Calculated properties

Compound  Space group  Case  Method  Remark  Result
the reaction AlH(CH3)2* → Al(CH3)2* + H* on Al-terminated θ-CuAl2(001) precovered with 21.9 Cu per nm²  -  1.46 nm² cell  RPBE//rev-vdW-DF2  the surface itself rearranges; the layer rearranges into a lower form than its reference; an adsorbed state may be short-lived; the layer has a lower arrangement that the search missed; the barrier may be too high, as the path starts above the reactants' lowest state; counts from the reactant's rearranged layer; the layer is metastable; the products may have a lower form, or attract; the top lies below the separated reactants or products  transition-state energy relative to the separately adsorbed products -0.35 eV
Al3Nb  I4/mmm  Co on Nb's site, D022 structure  RPBE  not checked against measurements  formation energy relative to the most stable Co site in the extreme Al-rich limit, where a native defect has zero formation energy 0.00 eV; formation energy relative to the most stable Co site in the extreme Nb-rich limit, where a native defect has zero formation energy 1.72 eV; formation energy above that of the most favorable Co site, for chemical potentials at the middle of their allowed range 0.00 eV
Si(100)-(2×1) slab with one NH₂ at the same end of every dimer in a row and one H at the opposite end  -  surface Si atom (bonded to N and 2 Si, and to O of the adsorbate; 1.8 Å below the adsorbate-free surface's top heavy atom) beside reacted MoO2Cl2 (split into Cl2MoO (on N) and O (on Si)), 0.85 nm⁻² coverage  r2SCAN ΔSCF on r2SCAN+rVV10 geometries  its lab check passed, but had no case like this; other products may be lower  Si 2p3/2 core-level binding energy (CLBE, from the surface's pre-adsorption vacuum level, aligned to one measured peak) 104.80 eV; ΔBE(Si 2p3/2) vs. the substrate peak 1.55 eV; initial-state contribution to the Si 2p3/2 core-level shift relative to the substrate peak 0.92 eV; final-state contribution to the Si 2p3/2 core-level shift relative to the substrate peak 0.63 eV
La–Y co-doped polar o-phase ZrO₂ (Pca2_1) with La on 3.12% and Y on 3.12% of cation sites, compensated by vacancies on 1.56% of O sites  -  zero stress, single Zr₃₀LaYO₆₃ SQS cell, homogeneous polarization switching with polar and spacer layers interchanged  DFT-PBEsol  not checked against measurements  activation barrier for ferroelectric switching 36.9 meV per formula unit; total energy change on polarization reversal with the dopant configuration frozen 17.5 meV per formula unit; P_s = ΔP/2 along the c axis 48.0 μC/cm2
homoepitaxial Ag adatom on Ag(111)  -  -  r2SCAN+rVV10  this method missed its lab check on metal adatoms  E_ads (vs. isolated atom, negative = bound) -2.398 eV
bare amorphous InGaZnO₄ surface  -  etch step CH3Cl(g) → CH3 (on 1 O) + Cl (on 2 Zn) (CH3Cl breaking its C-Cl bond), 1.16 nm² slab cell  HSE06-D3(BJ)//r2SCAN+rVV10  not checked against measurements; one patch of a glass that a learned potential made  reaction barrier with respect to the adsorbed reactant 0.69 eV; E_TS relative to the separated reactants -0.29 eV; E_b,rev 2.09 eV
transition state for the gas-phase protolysis reaction BBr₃ + N₂H₄ → BBr₂NHNH₂ + HBr  -  singlet-state reaction  ωB97X-D3(BJ)  -  r(B–Br) for the bond being broken 2.97 Å; Mayer bond order for the B-Br bond being cleaved 0.26; r(H–N) for the bond being broken 1.16 Å; Mayer bond order for the H-N bond being cleaved 0.58; r_B–N (forming bond) 1.51 Å; Mayer bond order of the incipient B···N bond 1.13
CaAg₂ intermetallic  Imma  relaxed using the r2SCAN functional, a the shortest axis and c the longest  DFT-r2SCAN  -  Sharvin conductance per unit area through the (111) plane 0.528 ×10¹⁵ S/m²
gas-phase ion-pair formation e⁻ + NiCl2(SMe2) → NiCl(SMe2)⁺ + Cl⁻ + e⁻  -  -  B2GP-PLYP-D3(BJ)//ωB97X-D3(BJ)  not checked against measurements  thermochemical threshold E_th(0 K) 7.41 eV
HfSiO₄ (amorphous)  -  one N2 molecule, in the ring of 4 Hf, 2 Si and 6 O forming one cell's limiting constriction, whose centre lies 1.96 Å from the nearest atom of the undistorted network, shortest contact 2.51 Å for N···O  r2SCAN on r2SCAN+rVV10 geometries  not checked against measurements; a learned potential made the glass  activation energy for permeation, from the gas phase to the top of the easiest path through the glass 1.55 eV; overall diffusion barrier along the optimal minimum-energy path (MEP) through the glass, referenced to the lowest-energy site 1.75 eV
reactant complex for gas-phase oxidative addition of CH₃CH₂I to Ru(CO)₃ to give Ru(C₂H₅)I(CO)₃  -  multiplicity = 1  ωB97X-D3(BJ)  -  C–I separation for the bond that undergoes scission in the reaction 2.14 Å; bond order (Mayer) of the C–I bond broken on going from reactants to products 0.99; d(Ru–C) for the bond formed by the reaction 3.76 Å; Ru-C Mayer bond order (bond formed by the reaction) 0.00; d(Ru–I) for the bond formed by the reaction 2.63 Å; Ru-I Mayer bond order (bond formed by the reaction) 0.52
bare Ru(0001)  -  reaction AlMe2(OiPr) → AlMe(OiPr)* + Me* (AlMe2(OiPr) = isopropoxodimethylaluminium) at a full inhibitor layer of acetic acid (bound by AcOH → C2H3O2* + ½ H2; 7.6 per nm²), 1.57 nm² cell, gas at 10 Pa  transition-state theory on r2SCAN+rVV10  not checked against measurements; from a constrained structure, not a true saddle; with estimated vibrations  base-10 logarithm of the Arrhenius A factor for reaction from the adsorbed precursor state in s⁻¹ at 250 °C 13.1; log10 of the surface reaction rate constant relative to the adsorbed state, k in s⁻¹, T = 250 °C -29.6
adsorbed OH on alpha-quartz SiO₂(0001), 9.7 geminal SiOH/nm²  -  adsorbed without dissociation, 0.70/nm²  ωB97M-V//r2SCAN+rVV10  the same calculation in r2SCAN+rVV10 missed its lab check  energy of adsorption, negative when adsorption is favorable -0.32 eV
α-Si₃N₄  -  interstitial hydrogen atom (Hᵢ)  DD-RSH-CAM  a lower state may be missing; this method missed its lab check  charge-state transition level (+/-) referenced to the VBM 4.40 eV; charge-state transition level (+/-) under the CBM 2.85 eV
gaseous SiCl2Br2  -  name: dibromodichlorosilane  ωB97M-V without VV10//ωB97X-D3(BJ)  -  permanent electric dipole moment 0.14 D; rotationally averaged electronic polarisability in the static limit 13.7 Å3
CsCl-type MgRh  Pm-3m  -  PBEsol + Boltzmann transport with electron-phonon scattering  the same calculation in r2SCAN missed its lab check on Hall coefficients for a constant mean free path  ordinary Hall coefficient R_0 in the weak-field limit at 295 K (negative for electron-like carriers) 1.13 ×10⁻¹⁰ m³/C; phonon-limited Hall mobility μ_H at 295 K 23 cm2/V·s